Simulation summary

RPBE on r2SCAN geometries predicts that Ni_Os in cubic AlOs (Pm-3m) (remark: not checked against measurements) has a heat of solution of nickel (references: bulk Ni and bulk Os) of -0.57 eV.

r²SCAN gives Co on Ni's site in Ni2Si (Pnma) (the lowest of the inequivalent sites) (remark: not checked against measurements) a heat of solution of cobalt (references: bulk Co and bulk Ni) of 0.25 eV.

r2SCAN on r2SCAN+rVV10 geometries gives one He atom in glassy Hf₂Si₂O₅N₂ (at the minimum-energy site of one simulation cell, centre 2.97 Å from the closest atom of the guest-free glass, closest contact He···O = 2.98 Å) (remark: not checked against measurements; a learned potential made the glass) a gas insertion energy E_ins (w.r.t. the free gas, negative for binding) of 0.00 eV.

RPBE on r2SCAN geometries predicts that Ga_Si in orthorhombic ZrSi₂ (Cmcm) (most favorable crystallographically distinct site) (remark: not checked against measurements) has a heat of solution of gallium (references: bulk Ga and bulk Si) of -0.06 eV.

PBEsol on r2SCAN geometries predicts that Au on Nb's site in Nb4N3 (I4/mmm) (the lowest of the inequivalent sites, rich limits set by the pure elements or spontaneous vacancies, ignoring other compounds) (remark: not checked against measurements) has a defect formation energy of dissolved Au, Nb-rich chemical potentials, bulk Au reference of 3.91 eV and a defect formation energy of dissolved Au, N-rich chemical potentials, bulk Au reference of 1.87 eV.

r²SCAN predicts that Br trapped at a vacancy of Si in TiSi (Pnma) (Br next to 5 Ti and 2 Si, including the vacancy's formation, Br taken from HBr with release of H2, removed Si referred to the pure element) (remark: not checked against measurements) has a dissolution energy neglecting zero-point vibrations of 3.47 eV and a ZPE-corrected solution energy of 3.48 eV.

optB86b-vdW on r2SCAN geometries gives Cd_Au in cubic Al₂Au (Fm-3m) (remark: not checked against measurements) a heat of solution of cadmium (references: bulk Cd and bulk Au) of 2.13 eV.

DD-PBE0 on r2SCAN geometries gives an interstitial Sb atom in organosilicate glass (SiCOH) with one methyl per three Si atoms (charge q = +2, EF − E_VBM = Eg/2, mean of the per-cell minimum-energy sites) (remark: not checked against measurements; the glass is a bond-switching model) an incorporation energy relative to an isolated Sb atom of 2.15 eV.